surface reaction HCHO_ads → CH2_ads + O_ads on Ir(111) with 7.8 × 10¹⁴ cm⁻² of preadsorbed CO, A = 1.03 nm² | harmonic transition-state theory on optB88-vdW//rev-vdW-DF2 (remark: the same calculation in rev-vdW-DF2 missed its lab check on clean surfaces' barriers; the layer rearranges into a higher form than its reference, and a lower one may exist) | log10 of the forward rate constant in s⁻¹ at 200 °C 1.5 | log10 of the forward rate constant in s⁻¹ at 300 °C 3.5 | log10 of the forward rate constant in s⁻¹ at 400 °C 4.9 | 300 °C reverse rate constant per site at unit coverages, log10(k/s⁻¹) 4.7 | common logarithm of the reaction probability per surface collision from the gas phase at 300 °C, layer blocking not included -8.4
the reaction HCOOH* → CHOH* + O* on Mo(110) precovered with 10.7 CO per nm², 1.12 nm² cell | harmonic transition-state theory on optB88-vdW//rev-vdW-DF2 (remark: the same calculation in rev-vdW-DF2 missed its lab check on clean surfaces' barriers) | log10 of the forward rate constant in s⁻¹ at 200 °C 4.7 | log10 of the forward rate constant in s⁻¹ at 300 °C 6.1 | log10 of the forward rate constant in s⁻¹ at 400 °C 7.1 | 300 °C reverse rate constant per site at unit coverages, log10(k/s⁻¹) 1.9
the reaction Ru(CH2CHCHCH2)(CO)3* → Ru(CH2CHCHCH2)(CO)2* + CO* on Ru(0001) precovered with 10.1 O per nm², 1.59 nm² cell | harmonic transition-state theory on optB88-vdW//rev-vdW-DF2 (remark: the same calculation in rev-vdW-DF2 missed its lab check on clean surfaces' barriers; a ligand is bound by another atom than usual; the barrier may be too high, as the path starts above the reactants' lowest state; the saddle has no imaginary mode on a rigid slab; may be too fast, as any rise to the separated fragments isn't counted) | log10 of the forward rate constant in s⁻¹ at 200 °C 9.9 | log10 of the forward rate constant in s⁻¹ at 300 °C 10.5 | log10 of the forward rate constant in s⁻¹ at 400 °C 10.9
reaction Rh(MeCp)* → Rh(cyclo[C(CH2)CHCHCHCH])* + H* on Rh(100) | harmonic transition-state theory on RPBE//rev-vdW-DF2 (remark: a ligand is bound by another atom than usual; an adsorbate's ring lies on the surface, and has nearly left its metal; the barrier may be too low, as DFT didn't follow the whole path) | log10 of the forward rate constant in s⁻¹ at 200 °C 8.4 | log10 of the forward rate constant in s⁻¹ at 300 °C 9.2 | log10 of the forward rate constant in s⁻¹ at 400 °C 9.8
reaction Ni(tmeda)Cl2* → Ni(CH3N(CH3)CH2CHN(CH3)CH3)Cl2* + H* on Al/Ni-terminated NiAl(110) precovered with 5.5 C2H5 per nm², 1.64 nm² cell, tmeda: tetramethylethylenediamine | harmonic transition-state theory on rev-vdW-DF2 (remark: this method missed its lab check on clean surfaces' barriers; the layer has a lower arrangement that the search missed; the layer rearranges into a higher form than its reference, and a lower one may exist; the search may have missed a lower arrangement of the layer; the barrier may be too low, as DFT didn't follow the whole path; only an estimate, as no saddle converged; may be too fast, as any rise to the separated fragments isn't counted) | log10 of the forward rate constant in s⁻¹ at 200 °C -11.0 | log10 of the forward rate constant in s⁻¹ at 300 °C -6.5 | log10 of the forward rate constant in s⁻¹ at 400 °C -3.3 | common logarithm of the reaction probability per surface collision from the gas phase at 300 °C, layer blocking not included -15.7